1. Cs3RbCl4 [Cmmm, no. 65], [010] axis strained uniaxially by +2%: GGA-PBE maximum distance from Cl to its first-shell neighbors 4.317 Å, mean strain normal to the load axis -0.275 %
2. CuAu-I-type MnPt, under biaxial strain of +1% in the (001) plane: GGA-PBEsol (remark: doubtful: the run may have ended in a false, metastable or unconverged electronic or spin state) strain perpendicular to the (001) plane -1.066 %
3. awaruite (FeNi3), +1.5% [001] uniaxial strain, lateral dimensions fixed: WC DOS at the Fermi level 0.770 states/eV per atom, degree of spin polarisation around EF -60.99 %, highest spin moment of any atom 2.859 Bohr magnetons [observed: unstrained FeNi3 (Cu3Au type, Pm-3m): ordered moment 2.97 μB (for Fe, ordered, neutron diffraction)]
4. GaAlSb2 [R3m], -3% uniaxial strain along [11-20]: PBE0@PBE theoretical Eg^dir 1.516 eV
5. NaBiZr2O6 [P4mm]: GGA-PBE average volume per atom 14.8 Å³/atom
6. VMoSTe3 [P3m1, no. 156]: rVV10 highest spin moment of any atom 0.901 Bohr magnetons
7. Zr3CN2 [C2/m, no. 12], using the Ti3CN2 cell parameters: r²SCAN DOS within ~0.4 eV of EF 0.216 states/eV per atom
8. BiScN2 [C2/m, no. 12]: PET-OMat-S (machine-learned potential) (remark: without LO-TO splitting) highest-frequency Γ mode without LO–TO splitting 518 cm⁻¹
9. Cu3Au-type TiPt3, under biaxial strain of +1% in the (110) plane, other dimensions fixed: WC (remark: doubtful: the k-mesh, or the interpolation on it, may be too coarse) DOS within ~0.2 eV of EF 0.364 states/eV per atom
10. Ni2SeO [P4/mmm]: LAK (remark: doubtful) net magnetic moment μ 0.89 μ_B/atom
11. Pb2SrIrO6 [Fm-3m, no. 225]: GGA-PBEsol formation energy from the elements -1.26 eV per atom
12. rock-salt HgTe [Fm-3m], started as R-3m: GGA-PBEsol D_calc 10.05 g cm⁻³, nearest-neighbor distance averaged over all atoms 3.005 Å, a 6.009 Å, shortest Hg nearest-neighbor distance 3.005 Å [observed: HgTe (zincblende, F-43m): density 8.12 g/cm³ (300 K)]
13. LaYAl2O6 [I-42m, no. 121], under biaxial strain of -1.5% in the (001) plane: SevenNet-0 (machine-learned potential) average volume per atom 10.6 Å³/atom
14. Sc4AlN5 [I4/mmm, no. 139]: PET-OMAD-S (machine-learned potential) lowest zone-center optical phonon frequency (negative if imaginary) 82.60 cm⁻¹
15. WPCl [P-6m2, no. 187]: SCAN DOS within ~0.2 eV of EF 0.605 states/eV per atom
16. hexagonal-diamond Ge, under biaxial strain of -2.4% in the (0001) plane: GFN1-xTB (tight binding) strain energy per atom 13.82 meV atom⁻¹, average of the two in-plane principal stresses (tension taken as positive) -3.878 GPa